Computed values

1. Sn4VZn (P4/mcc, #124): r²SCAN cell volume per atom 21.8 Å³/atom
2. BaNRh (P42/mmc, #131): r²SCAN cell volume per atom 20.6 Å³/atom
3. MnPd6Zn5 (Cmmm, #65): r²SCAN cell volume per atom 14.1 Å³/atom
4. Zr2Ni5Rh (Pbam): r²SCAN cell volume per atom 13.2 Å³/atom
5. LaMg9Zn2 (I41/amd, #141): r²SCAN cell volume per atom 22.4 Å³/atom
6. Ca4In3Ge4 (C2/m): r²SCAN cell volume per atom 24.4 Å³/atom
7. Ac2Au3Al4Ge (P-4m2): r²SCAN cell volume per atom 21.7 Å³/atom
8. EuI4Pb (P2/m, #10): r2SCAN+rVV10 cell volume per atom 43.0 Å³/atom
9. Ce3NpS8Tl4 (R-3m, #166): r2SCAN+rVV10 cell volume per atom 27.9 Å³/atom
10. Ag2Br6CaRb2 (C2/m, #12): r2SCAN+rVV10 cell volume per atom 33.5 Å³/atom
11. CsP2S7Y (P21/c, #14): r2SCAN+rVV10 cell volume per atom 25.5 Å³/atom
12. AgBa2NRu (P4/mmm, #123): r2SCAN+rVV10 cell volume per atom 24.9 Å³/atom
13. Cs2PaPr2Se6 (C2/m, #12): r2SCAN+rVV10 cell volume per atom 37.0 Å³/atom
14. La4CoRu3Si4 (P-4m2): r²SCAN cell volume per atom 21.2 Å³/atom
15. Nb2Se6V (P-1, #2): r2SCAN+rVV10 cell volume per atom 22.8 Å³/atom
16. CsO5Sr2U (Immm, #71): r2SCAN+U cell volume per atom 18.5 Å³/atom
17. Zr8Ge2C3N3 (P-3m1): r²SCAN cell volume per atom 14.4 Å³/atom
18. CaAuSi (Imm2): r²SCAN cell volume per atom 20.0 Å³/atom
19. EuP2Rh2 (I4/mmm, #139): r²SCAN cell volume per atom 16.0 Å³/atom
20. Sc2Ni2Bi (P4/mbm): r²SCAN cell volume per atom 17.6 Å³/atom
21. AgPd2Zn9 (P4/mmm, #123): r²SCAN cell volume per atom 14.2 Å³/atom
22. Li2N2Pu (P-3m1, #164): r²SCAN cell volume per atom 11.6 Å³/atom
23. Ag2Ca3Pd (P4/mmm, #123): r²SCAN cell volume per atom 23.8 Å³/atom
24. Ga3Rh4Sc2 (C2/m, #12): r²SCAN cell volume per atom 15.1 Å³/atom
25. CaNb4Se8 (C2/m): r²SCAN cell volume per atom 24.4 Å³/atom
26. Sc2HfFe (Pnma): r²SCAN cell volume per atom 20.2 Å³/atom
27. Ge5Ru3Tm2 (Ibam, #72): r²SCAN cell volume per atom 17.2 Å³/atom
28. Cl6MoNaRb2 (Fm-3m, #225): r2SCAN+U+rVV10 cell volume per atom 26.9 Å³/atom
29. Ba2YbCmO6 (Fm-3m, #225): r²SCAN cell volume per atom 16.1 Å³/atom
30. MnO8RbW2 (C2/m, #12): r2SCAN+U cell volume per atom 17.7 Å³/atom
31. Al2LaScZn2 (P-3m1, #164): r²SCAN cell volume per atom 20.8 Å³/atom
32. Ag12Ga5Zn2 (C2/m, #12): r²SCAN cell volume per atom 17.0 Å³/atom